## FeCo2PtNi4 (P4mm), neutral Pt-on-Ni antisite (next to 4 Co, 4 Ni and 4 Pt), 32-atom cell
v2-sregTM results
density of states within about 0.4 eV of the Fermi level: 0.912 states/eV per atom
spin polarisation near the Fermi level: -53.88 %
net spin moment of the cell: 36.28 μB
largest spin moment on one atom: 2.801 μB

## Ag9Sr3Zn2 (Immm)
DFT-r2SCAN results
density of states within about 0.4 eV of the Fermi level: 0.367 states/eV per atom

## GaZr2 (P6_3/mmc), neutral Zr_i, supercell of 36 atoms
HSEsol results
density of states within about 0.4 eV of the Fermi level: 0.644 states/eV per atom

## Sr2Al3Sn (R-3m), Ga substituting for Al, 1 in 12
MS1 results
density of states within about 0.4 eV of the Fermi level: 0.400 states/eV per atom

## AgAl5Ti (Cm)
DFT-r2SCAN results
density of states within about 0.4 eV of the Fermi level: 0.439 states/eV per atom

## MoNbSSe3 (Pmm2), P_S, site fraction 1/4
r2SCAN+D3(BJ) results
density of states within about 0.4 eV of the Fermi level: 0.480 states/eV per atom

## Ba2IrO6 (Fm-3m)
DFT-PBEsol results
density of states within about 0.4 eV of the Fermi level: 0.572 states/eV per atom

## Ti4N2PSb (P-6m2), C substituting for P, 1 in 4
v2-sregTM results
density of states within about 0.4 eV of the Fermi level: 0.584 states/eV per atom

## C3Hf2NTa2 (Pmmm), neutral Ta_Hf (next to 4 C and 2 N), supercell of 32 atoms
r2SCAN+SOC results
density of states within about 0.4 eV of the Fermi level: 0.245 states/eV per atom

## Hf4SSe6Te (P3m1), As_Se (site 6 of 6), site fraction 1/24
rVV10 results
density of states within about 0.4 eV of the Fermi level: 0.178 states/eV per atom

## Al3CoPd2 (P4/mmm), Fe_Co, site fraction 1/4
r2SCAN+rVV10 results
remark: doubtful
density of states within about 0.4 eV of the Fermi level: 0.343 states/eV per atom
spin polarisation near the Fermi level: -1.52 %
net spin moment of the cell: 0.983 μB
largest spin moment on one atom: 1.260 μB

## HfSc3Zn4 (P4/mmm)
BEEF-vdW results
density of states within about 0.4 eV of the Fermi level: 0.830 states/eV per atom

## CuPd2Pt6 (P-6m2), Ir_Pt (next to 3 Pd and 9 Pt), dopant: Ir, 4.17%
DFT-r2SCAN results
remark: doubtful
density of states within about 0.4 eV of the Fermi level: 1.262 states/eV per atom

## N2PSnZr4 (P-6m2), neutral O_i, supercell of 32 atoms
DFT-r2SCAN results
density of states within about 0.4 eV of the Fermi level: 0.334 states/eV per atom

## kingstonite (Rh3S4)
mTASK results
density of states within about 0.4 eV of the Fermi level: 0.221 states/eV per atom

## TaMn3Ni12 (P4/mmm), Fe substituting for Ni (site 3 of 5), 8.33% Fe
DFT-HSE06 results
density of states within about 0.4 eV of the Fermi level: 0.283 states/eV per atom
spin polarisation near the Fermi level: -20.76 %
net spin moment of the cell: 20.1 μB
largest spin moment on one atom: 4.046 μB

## Ba2CaTe4Y (P2/m), La_Y, site fraction 1/4
DFT-PBEsol results
density of states within about 0.4 eV of the Fermi level: 0.312 states/eV per atom

## AgAl6CuNi2 (P3m1), neutral Al_Ni (site 1 of 2), supercell of 40 atoms
SOGGA results
density of states within about 0.4 eV of the Fermi level: 0.250 states/eV per atom

## C8NbSi4Zr3 (Pm), B_C (site 1 of 8), site fraction 1/16
r2SCAN-L results
density of states within about 0.4 eV of the Fermi level: 0.171 states/eV per atom

## Ni9Si2Ti (P4/mmm)
DFT-PBEsol results
density of states within about 0.4 eV of the Fermi level: 0.608 states/eV per atom

## Ba3NbFe2O9 (P-3m1)
DFT-PBEsol results
density of states within about 0.4 eV of the Fermi level: 0.233 states/eV per atom
spin polarisation near the Fermi level: -46.40 %
largest spin moment on one atom: 2.900 μB

## Ni7W6 (R-3m)
r2SCAN+rVV10 results
density of states within about 0.4 eV of the Fermi level: 1.010 states/eV per atom

## NbV2 (Fd-3m), neutral Nb_V, supercell of 24 atoms
DFT-r2SCAN results
density of states within about 0.4 eV of the Fermi level: 1.165 states/eV per atom

## CrCu2S8Ti3 (R-3m), Te_S (next to 1 Cu and 3 Ti), site fraction 1/16
DFT (LDA) results
remark: not the ground state
density of states within about 0.4 eV of the Fermi level: 0.470 states/eV per atom
largest spin moment on one atom: 2.906 μB